Simulation summary

Compound; Space group; Case; Functional; Remark; Result
BaSrRhGe; No. 160; (11-20)-oriented surface, 8.6 Å thin film; HSEsol+SOC; -; density of states within about 0.2 eV of the Fermi energy 0.498 states/eV per atom
Zr6MoAg; No. 12; (100)-oriented surface, 7.0 Å thin film; hybrid DFT (HSE06); -; density of states within about 0.2 eV of the Fermi energy 0.751 states/eV per atom
MoIr5; No. 12; -; N12; -; density of states within about 0.2 eV of the Fermi energy 0.756 states/eV per atom
TiIrZn2; No. 11; -; DFT (r2SCAN); -; density of states within about 0.2 eV of the Fermi energy 0.367 states/eV per atom
rutile-type molybdenum dioxide; -; (110)-oriented surface, 3.5 Å thin film; DFT-PBEsol; -; density of states within about 0.2 eV of the Fermi energy 0.677 states/eV per atom
Pt5In2; No. 66; (110)-oriented surface, 11.9 Å thin film; v2-sregTM; -; density of states within about 0.2 eV of the Fermi energy 0.538 states/eV per atom
MoRu3Al2; P4/mmm; -; DFT-PBEsol; -; density of states within about 0.2 eV of the Fermi energy 0.654 states/eV per atom
Ta4WMo; -; (110)-oriented film, thickness ≈ 9 Å, Fe substituted for the outermost W; DFT (r2SCAN); -; density of states within about 0.2 eV of the Fermi energy 0.863 states/eV per atom
TaTi2O6; No. 162; (11-20)-oriented surface, 9.9 Å thin film; DFT-PBEsol; -; "density of states within about 0.2 eV of the Fermi energy 0.355 states/eV per atom; spin polarization near the Fermi level 53.91 %; maximum atom-resolved spin moment 0.517 μB"
Pt2Pd7; No. 189; -; HISS; -; density of states within about 0.2 eV of the Fermi energy 1.200 states/eV per atom
Sc3Ta2NbC6; C2/m; (010) surface, 14.3 Å film; MS-PBEl; -; density of states within about 0.2 eV of the Fermi energy 0.229 states/eV per atom
MgAu2Ga; No. 194; (10-10)-oriented surface, 7.6 Å thin film; hybrid DFT (HSE06); doubtful; density of states within about 0.2 eV of the Fermi energy 0.304 states/eV per atom
V4ZnGeC2; No. 187; -; DFT-PBEsol; -; "density of states within about 0.2 eV of the Fermi energy 0.570 states/eV per atom; Hill-averaged shear modulus G_H 116.9 GPa; Young's modulus (Voigt–Reuss–Hill average) 289.8 GPa; C11 340.7 GPa; C12 99.87 GPa; C13 122.5 GPa"
Pd2Au2Ag3; No. 12; (110)-oriented surface, 11.0 Å thin film; DFT-PBEsol; -; density of states within about 0.2 eV of the Fermi energy 0.326 states/eV per atom
BaMg2AgSi; No. 107; (100)-oriented surface, 4.5 Å thin film; vdW-DF2; -; density of states within about 0.2 eV of the Fermi energy 0.565 states/eV per atom
BaPdNiZn; No. 160; (11-20)-oriented surface, 8.6 Å thin film; r²SCAN+rVV10; -; density of states within about 0.2 eV of the Fermi energy 0.530 states/eV per atom
CaScTaIr2; No. 119; (100)-oriented surface, 4.3 Å thin film; DFT (r2SCAN); -; density of states within about 0.2 eV of the Fermi energy 0.987 states/eV per atom
dhcp iron monohydride; No. 194; (11-20)-oriented surface, 6.5 Å thin film; DFT-PBEsol; -; "density of states within about 0.2 eV of the Fermi energy 0.618 states/eV per atom; spin polarization near the Fermi level -47.17 %; maximum atom-resolved spin moment 2.488 μB"
NbPdZn2; No. 123; (110)-oriented surface, 8.1 Å thin film; DFT-PBEsol; doubtful; density of states within about 0.2 eV of the Fermi energy 0.688 states/eV per atom
CoPtSe4; No. 12; nanosheet, 2-layer; rev-vdW-DF2; -; density of states within about 0.2 eV of the Fermi energy 0.645 states/eV per atom
IrSi; P21/c; (010) surface, 15.9 Å film; BEEF-vdW; -; density of states within about 0.2 eV of the Fermi energy 0.242 states/eV per atom
Zr3Ir; No. 121; (101)-oriented surface, 12.5 Å thin film; HISS; -; density of states within about 0.2 eV of the Fermi energy 0.827 states/eV per atom
LaPt4CuGa2; No. 166; (11-20)-oriented surface, 6.4 Å thin film; hybrid DFT (HSE06); -; density of states within about 0.2 eV of the Fermi energy 0.390 states/eV per atom
MoNi2Si2; No. 127; (100)-oriented surface, 16.8 Å thin film; DFT-PBEsol; -; density of states within about 0.2 eV of the Fermi energy 0.423 states/eV per atom